| formula | space group | method | result |
|---|---|---|---|
| C$_{4}$H$_{10}$TeS$_{2}$Br$_{4}$ | #1 | r2SCAN+rVV10 | mean atoms-in-molecules (AIM) basin volume for C 9.8 Å3; mean atoms-in-molecules (AIM) basin volume for H 6.2 Å3; mean atoms-in-molecules (AIM) basin volume for Te 20.4 Å3; mean atoms-in-molecules (AIM) basin volume for S 22.1 Å3; mean atoms-in-molecules (AIM) basin volume for Br 39.5 Å3 |
| IrSc$_{2}$Sn | #123 | r²SCAN | mean atoms-in-molecules (AIM) basin volume for Sc 11.3 Å3; mean atoms-in-molecules (AIM) basin volume for Ir 25.9 Å3; mean atoms-in-molecules (AIM) basin volume for Sn 30.3 Å3 |
| CaGe$_{2}$La | #38 | r²SCAN | mean atoms-in-molecules (AIM) basin volume for Ca 15.2 Å3; mean atoms-in-molecules (AIM) basin volume for La 25.7 Å3; mean atoms-in-molecules (AIM) basin volume for Ge 31.2 Å3 |
| IrSe$_{4}$Ta | #8 | r2SCAN+rVV10 | mean atoms-in-molecules (AIM) basin volume for Ir 16.7 Å3; mean atoms-in-molecules (AIM) basin volume for Ta 12.7 Å3; mean atoms-in-molecules (AIM) basin volume for Se 25.7 Å3 |
| Mg$_{30}$NbO$_{32}$Zn | #123 | r²SCAN | mean atoms-in-molecules (AIM) basin volume for Mg 4.5 Å3; mean atoms-in-molecules (AIM) basin volume for Zn 8.3 Å3; mean atoms-in-molecules (AIM) basin volume for Nb 13.7 Å3; mean atoms-in-molecules (AIM) basin volume for O 14.0 Å3 |
| Br$_{3}$HPu$_{2}$ | #12 | r2SCAN+U | mean atoms-in-molecules (AIM) basin volume for Pu 24.9 Å3; mean atoms-in-molecules (AIM) basin volume for H 10.7 Å3; mean atoms-in-molecules (AIM) basin volume for Br 35.9 Å3 |
| CdCl$_{5}$RbSr | #15 | r2SCAN+rVV10 | mean atoms-in-molecules (AIM) basin volume for Rb 29.5 Å3; mean atoms-in-molecules (AIM) basin volume for Sr 18.8 Å3; mean atoms-in-molecules (AIM) basin volume for Cd 20.3 Å3; mean atoms-in-molecules (AIM) basin volume for Cl 37.4 Å3 |
| SrBiMnFeO6 | R3 | r2SCAN+U | mean atoms-in-molecules (AIM) basin volume for Sr 15.1 Å3; mean atoms-in-molecules (AIM) basin volume for Bi 17.0 Å3; mean atoms-in-molecules (AIM) basin volume for Mn 6.7 Å3; mean atoms-in-molecules (AIM) basin volume for Fe 7.3 Å3; mean atoms-in-molecules (AIM) basin volume for O 11.8 Å3 |
| CaIrO$_{6}$Sr$_{3}$ | #167 | r²SCAN | mean atoms-in-molecules (AIM) basin volume for Sr 16.3 Å3; mean atoms-in-molecules (AIM) basin volume for Ca 11.8 Å3; mean atoms-in-molecules (AIM) basin volume for Ir 11.9 Å3; mean atoms-in-molecules (AIM) basin volume for O 14.0 Å3 |
| I$_{4}$LiPbTl | #11 | r2SCAN+rVV10 | mean atoms-in-molecules (AIM) basin volume for Li 3.9 Å3; mean atoms-in-molecules (AIM) basin volume for Tl 33.3 Å3; mean atoms-in-molecules (AIM) basin volume for Pb 27.6 Å3; mean atoms-in-molecules (AIM) basin volume for I 49.2 Å3 |
| Na2PdH4 | I4/mmm | r²SCAN | mean atoms-in-molecules (AIM) basin volume for Na 9.5 Å3; mean atoms-in-molecules (AIM) basin volume for Pd 27.0 Å3; mean atoms-in-molecules (AIM) basin volume for H 11.1 Å3 |
| CrFe$_{5}$V$_{6}$ | #71 | r²SCAN | mean atoms-in-molecules (AIM) basin volume for V 10.9 Å3; mean atoms-in-molecules (AIM) basin volume for Cr 13.8 Å3; mean atoms-in-molecules (AIM) basin volume for Fe 14.8 Å3 |
| Na8As2Po | Immm | r2SCAN+rVV10 | mean atoms-in-molecules (AIM) basin volume for Na 11.0 Å3; mean atoms-in-molecules (AIM) basin volume for As 59.8 Å3; mean atoms-in-molecules (AIM) basin volume for Po 67.2 Å3 |
| monoclinic MnS$_{4}$Sb$_{2}$ | - | r2SCAN+rVV10 | mean atoms-in-molecules (AIM) basin volume for Mn 11.4 Å3; mean atoms-in-molecules (AIM) basin volume for Sb 22.4 Å3; mean atoms-in-molecules (AIM) basin volume for S 27.1 Å3 |
| GaITe | #14 | r2SCAN+rVV10 | mean atoms-in-molecules (AIM) basin volume for Ga 17.1 Å3; mean atoms-in-molecules (AIM) basin volume for Te 39.8 Å3; mean atoms-in-molecules (AIM) basin volume for I 48.3 Å3 |
| CaCoO$_{3}$ | #15 | r2SCAN+U | mean atoms-in-molecules (AIM) basin volume for Ca 11.2 Å3; mean atoms-in-molecules (AIM) basin volume for Co 6.9 Å3; mean atoms-in-molecules (AIM) basin volume for O 11.7 Å3 |